Simulation summary

rhombohedral Y₆NpO₁₂ (R-3) | r²SCAN+U | magnetic polarization J 0.044 T
Mg2TiRh4Sn (P4/mmm) | r²SCAN | volume per atom 15.0 Å3/atom
orthorhombic Co₃(BO₃)₂ (P2₁2₁2) | r²SCAN+U | energy separation to the next valence band of the same spin 0.00 eV
C6H8N2O2 (P-1) | r²SCAN+rVV10 shifted to the HSE06 gap | refractive index at 589 nm for light polarized at 34° to a 1.51 | refractive index at 589 nm for light polarized at 49° to b 1.78 | refractive index n for 589 nm light polarised at 37° to the c axis 1.99
NaLi2PuCl6 (R3) | r²SCAN+U | Vzz at the Na nucleus 0.193 ×10²¹ V/m² | EFG asymmetry parameter η at the Na site 0.03 | abs(CQ) for Na 0.485 MHz | highest Na NQR frequency 0.243 MHz
monoclinic AgSnAsSe₃ (P2₁/m) | r²SCAN+rVV10 | average electron effective mass 0.32 m_e
C8H6Br2Cu2N4 (P21/c) | r²SCAN+rVV10 | C11 23.5 GPa | C12 20.2 GPa | C13 19.8 GPa | C22 21.9 GPa | C23 17.2 GPa | C33 29.9 GPa
orthorhombic SrMnN₂ (Cmce) | r²SCAN shifted to the HSE06 gap | real part of the refractive index for E ∥ a at 589 nm 2.63 | refractive index for 589 nm light polarised parallel to the b-axis 2.96 | n (E ∥ c, λ = 589 nm) 4.24
monoclinic SbSe₆IF₆ (P2/c) | r²SCAN+rVV10 | ΔHf -1.28 eV atom⁻¹
cubic Na₃SbS₄ | r²SCAN | Vzz at the Na nucleus -0.72 ×10²¹ V/m² | EFG asymmetry parameter η at the Na site 0.00 | abs(CQ) for Na 1.81 MHz | highest Na NQR frequency 0.904 MHz | Vzz at the Sb nucleus 0.00 ×10²¹ V/m² | Vzz at the S nucleus 19.3 ×10²¹ V/m²
triclinic WCl₄ (P-1) | r²SCAN+U+rVV10 | mh* (3° from b) 4.1 m_e | hole effective mass at 21° from [111] 23 m_e
trigonal PdPtTeO₆ (P-31c) | r²SCAN | maximum integrated spin magnetization within an atomic sphere 1.29 Bohr magnetons | mean spin-splitting energy over the uppermost 1 eV of the occupied bands 0.021 eV | avg. spin splitting (CBM to CBM + 1 eV) 0.022 eV | E(best non-AM order) − E(best AM order) 16 meV per magnetic atom
monoclinic BaSrLaBiO₆ (Pc) | r²SCAN | volume per atom 16.4 Å3/atom
La6Ir3Au2 (C2/m) | r²SCAN | average Bader volume per La atom 26.5 Å^3 | average Bader volume per Ir atom 33.6 Å^3 | average Bader volume per Au atom 37.8 Å^3
VTc2O9 (Cmc21) | r²SCAN+rVV10 | conduction-band effective mass along a 0.95 m_e | electron mass parallel to the c-axis 4.3 m_e | electron m* (∥ b) 15 m_e
rhombohedral Li₂IrCl₆ (R-3) | r²SCAN+rVV10 | C15 1.7 GPa
Ti2Zn3 (I4/mmm) | r²SCAN | net magnetic moment μ 0.00 μ_B/atom
tetragonal TiTa₃Nb₄ (P4/mmm) | r²SCAN | volume per atom 18.0 Å3/atom
rhombohedral ScIn₂AlO₆ (R3) | r²SCAN | ΔHf -2.65 eV atom⁻¹
rhombohedral Cs₃Ce₃SnSe₈ (R-3m) | r²SCAN+rVV10 | electronic DOS at the Fermi energy 0.91 per eV per atom
BaIrIn2 (Cmcm) | r²SCAN | electronic DOS at the Fermi energy 0.48 per eV per atom
orthorhombic ordered Mg₀.₅Cd₀.₅PuO₄ (Cmmm) | r²SCAN+U | maximum integrated spin magnetization within an atomic sphere 1.98 Bohr magnetons
ScCu4Si2 (R-3m) | r²SCAN | real part ε1 of the complex permittivity for 633 nm light -6.1 | imaginary part of the dielectric function at 633 nm 7.4
TaBr2Cl2 (Immm) | HSE | computed Eg (direct) 2.15 eV | computed band gap in the presence of spin-orbit coupling 2.10 eV | computed lowest direct bandgap including spin-orbit interaction 2.12 eV